First-principles data

r2SCAN+U shifted to the HSE06 gap run on Mn3O2(BO3) (Pbam, no. 55) finished: calculated energy difference ΔE (absorption onset minus band gap) = 0.07 eV, direct absorption edge (α = 10 μm⁻¹) = 1.98 eV, coefficient of direct absorption for 589 nm light = 20 per μm, maximum theoretical PV efficiency for a 0.5-micrometer-thick absorber (direct absorption only) = 24.5 %
r2SCAN+rVV10 shifted to the HSE06 gap run on CaSbS2Br (C2/m) finished: calculated energy difference ΔE (absorption onset minus band gap) = 0.39 eV, direct absorption edge (α = 10 μm⁻¹) = 3.30 eV, coefficient of direct absorption for 589 nm light = 0.00 per μm, maximum theoretical PV efficiency for a 0.5-micrometer-thick absorber (direct absorption only) = 9.1 %
r2SCAN+rVV10 shifted to the HSE06 gap run on In2USnCl8 (P-1) finished: calculated energy difference ΔE (absorption onset minus band gap) = 0.11 eV, direct absorption edge (α = 10 μm⁻¹) = 4.54 eV, coefficient of direct absorption for 589 nm light = 0.00 per μm, maximum theoretical PV efficiency for a 0.5-micrometer-thick absorber (direct absorption only) = 8.1 %
r2SCAN+rVV10 shifted to the HSE06 gap run on C11H10BF2IN2 (P-1, no. 2) finished: calculated energy difference ΔE (absorption onset minus band gap) = 0.05 eV, direct absorption edge (α = 10 μm⁻¹) = 2.46 eV, coefficient of direct absorption for 589 nm light = 0.00 per μm, maximum theoretical PV efficiency for a 0.5-micrometer-thick absorber (direct absorption only) = 12.3 %
r2SCAN+rVV10 shifted to the HSE06 gap run on Cs4Fe2S5 (P-1) finished: calculated energy difference ΔE (absorption onset minus band gap) = 0.05 eV, direct absorption edge (α = 10 μm⁻¹) = 3.02 eV, coefficient of direct absorption for 589 nm light = 0.00 per μm, maximum theoretical PV efficiency for a 0.5-micrometer-thick absorber (direct absorption only) = 10.1 %
r2SCAN+rVV10 shifted to the HSE06 gap run on NpBr4Cl2 (P-1, no. 2) finished: calculated energy difference ΔE (absorption onset minus band gap) = 0.04 eV, direct absorption edge (α = 10 μm⁻¹) = 1.98 eV, coefficient of direct absorption for 589 nm light = 27 per μm, maximum theoretical PV efficiency for a 0.5-micrometer-thick absorber (direct absorption only) = 26.5 %
r2SCAN+rVV10 shifted to the HSE06 gap run on ordered GeTe0.75S0.25 (P2/c, no. 13) finished: calculated energy difference ΔE (absorption onset minus band gap) = 0.13 eV, direct absorption edge (α = 10 μm⁻¹) = 1.04 eV, coefficient of direct absorption for 589 nm light = 120 per μm, maximum theoretical PV efficiency for a 0.5-micrometer-thick absorber (direct absorption only) = 20.2 %
r2SCAN+rVV10 shifted to the HSE06 gap run on As2Se2S (C2/m, no. 12) finished: calculated energy difference ΔE (absorption onset minus band gap) = 0.15 eV, direct absorption edge (α = 10 μm⁻¹) = 1.94 eV, coefficient of direct absorption for 589 nm light = 19 per μm, maximum theoretical PV efficiency for a 0.5-micrometer-thick absorber (direct absorption only) = 28.9 %
r2SCAN+U shifted to the HSE06 gap run on BiMnO4 (P2/c, no. 13) finished: calculated energy difference ΔE (absorption onset minus band gap) = 0.09 eV, direct absorption edge (α = 10 μm⁻¹) = 1.79 eV, coefficient of direct absorption for 589 nm light = 17 per μm, maximum theoretical PV efficiency for a 0.5-micrometer-thick absorber (direct absorption only) = 28.8 %
r2SCAN shifted to the HSE06 gap run on Ba2CaAmO6 (P21/c, no. 14) finished: calculated energy difference ΔE (absorption onset minus band gap) = 0.02 eV, direct absorption edge (α = 10 μm⁻¹) = 2.49 eV, coefficient of direct absorption for 589 nm light = 0.00 per μm, maximum theoretical PV efficiency for a 0.5-micrometer-thick absorber (direct absorption only) = 9.5 %
r2SCAN+rVV10 shifted to the HSE06 gap run on LiUI4Br2 (C2/m, no. 12) finished: calculated energy difference ΔE (absorption onset minus band gap) = 0.11 eV, direct absorption edge (α = 10 μm⁻¹) = 2.42 eV, coefficient of direct absorption for 589 nm light = 3.8 per μm, maximum theoretical PV efficiency for a 0.5-micrometer-thick absorber (direct absorption only) = 20.7 %
r2SCAN+U shifted to the HSE06 gap run on ZnFeNpO6 (P-31c, no. 163) finished: calculated energy difference ΔE (absorption onset minus band gap) = 0.02 eV, direct absorption edge (α = 10 μm⁻¹) = 3.29 eV, coefficient of direct absorption for 589 nm light = 0.00 per μm, maximum theoretical PV efficiency for a 0.5-micrometer-thick absorber (direct absorption only) = 11.1 %
r2SCAN shifted to the HSE06 gap run on Li3Ho2ErSe6 (C2/m, no. 12) (remark: 4f levels left out) finished: calculated energy difference ΔE (absorption onset minus band gap) = 1.18 eV, direct absorption edge (α = 10 μm⁻¹) = 3.63 eV, coefficient of direct absorption for 589 nm light = 0.00 per μm, maximum theoretical PV efficiency for a 0.5-micrometer-thick absorber (direct absorption only) = 0.6 %
r2SCAN+rVV10 shifted to the HSE06 gap run on Zn5Te4S (Imm2) finished: calculated energy difference ΔE (absorption onset minus band gap) = 0.29 eV, direct absorption edge (α = 10 μm⁻¹) = 3.37 eV, coefficient of direct absorption for 589 nm light = 0.51 per μm, maximum theoretical PV efficiency for a 0.5-micrometer-thick absorber (direct absorption only) = 16.9 %
r2SCAN shifted to the HSE06 gap run on YbY2S4 (I-42d) finished: calculated energy difference ΔE (absorption onset minus band gap) = 0.03 eV, direct absorption edge (α = 10 μm⁻¹) = 2.10 eV, coefficient of direct absorption for 589 nm light = 10 per μm, maximum theoretical PV efficiency for a 0.5-micrometer-thick absorber (direct absorption only) = 27.4 %
r2SCAN+rVV10 shifted to the HSE06 gap run on Bi2Te2S (R3m, no. 160) finished: calculated energy difference ΔE (absorption onset minus band gap) = 0.10 eV, direct absorption edge (α = 10 μm⁻¹) = 1.71 eV, coefficient of direct absorption for 589 nm light = 54 per μm, maximum theoretical PV efficiency for a 0.5-micrometer-thick absorber (direct absorption only) = 30.2 %
r2SCAN+rVV10 shifted to the HSE06 gap run on Eu2H2IBr (P4mm) finished: calculated energy difference ΔE (absorption onset minus band gap) = 0.06 eV, direct absorption edge (α = 10 μm⁻¹) = 2.99 eV, coefficient of direct absorption for 589 nm light = 0.00 per μm, maximum theoretical PV efficiency for a 0.5-micrometer-thick absorber (direct absorption only) = 10.6 %
r2SCAN+rVV10 shifted to the HSE06 gap run on In4SnSe7 (Pc) finished: calculated energy difference ΔE (absorption onset minus band gap) = 0.11 eV, direct absorption edge (α = 10 μm⁻¹) = 2.93 eV, coefficient of direct absorption for 589 nm light = 0.00 per μm, maximum theoretical PV efficiency for a 0.5-micrometer-thick absorber (direct absorption only) = 15.7 %
r2SCAN shifted to the HSE06 gap run on Rb2K3OsO6 (C2/m, no. 12) finished: calculated energy difference ΔE (absorption onset minus band gap) = 0.04 eV, direct absorption edge (α = 10 μm⁻¹) = 1.48 eV, coefficient of direct absorption for 589 nm light = 0.00 per μm, maximum theoretical PV efficiency for a 0.5-micrometer-thick absorber (direct absorption only) = 16.8 %
r2SCAN shifted to the HSE06 gap run on Zr2Pt2AlBi (I-42d, no. 122) finished: calculated energy difference ΔE (absorption onset minus band gap) = 0.26 eV, direct absorption edge (α = 10 μm⁻¹) = 1.90 eV, coefficient of direct absorption for 589 nm light = 21 per μm, maximum theoretical PV efficiency for a 0.5-micrometer-thick absorber (direct absorption only) = 25.0 %
r2SCAN shifted to the HSE06 gap run on Na3NiH5 (Cmcm, no. 63) finished: calculated energy difference ΔE (absorption onset minus band gap) = 0.51 eV, direct absorption edge (α = 10 μm⁻¹) = 2.63 eV, coefficient of direct absorption for 589 nm light = 0.36 per μm, maximum theoretical PV efficiency for a 0.5-micrometer-thick absorber (direct absorption only) = 14.4 %
r2SCAN+U shifted to the HSE06 gap run on NiIr2F8 (C2/m, no. 12) finished: calculated energy difference ΔE (absorption onset minus band gap) = 0.54 eV, direct absorption edge (α = 10 μm⁻¹) = 2.41 eV, coefficient of direct absorption for 589 nm light = 0.55 per μm, maximum theoretical PV efficiency for a 0.5-micrometer-thick absorber (direct absorption only) = 14.6 %
r2SCAN+rVV10 shifted to the HSE06 gap run on CuHgSeBr (Pmma) finished: calculated energy difference ΔE (absorption onset minus band gap) = 0.20 eV, direct absorption edge (α = 10 μm⁻¹) = 2.68 eV, coefficient of direct absorption for 589 nm light = 2.6 per μm, maximum theoretical PV efficiency for a 0.5-micrometer-thick absorber (direct absorption only) = 19.9 %
r2SCAN shifted to the HSE06 gap run on SmRhO3 (Pnma) (remark: 4f levels left out) finished: calculated energy difference ΔE (absorption onset minus band gap) = 0.26 eV, direct absorption edge (α = 10 μm⁻¹) = 2.94 eV, coefficient of direct absorption for 589 nm light = 0.00 per μm, maximum theoretical PV efficiency for a 0.5-micrometer-thick absorber (direct absorption only) = 9.2 %